compound  space group  case  method  ΔE_sub [eV]
CdHgSeTe  P3m1  substitutional P impurity at the Se site (site 1 of 3), sublattice concentration 1/9  HSE06  1.72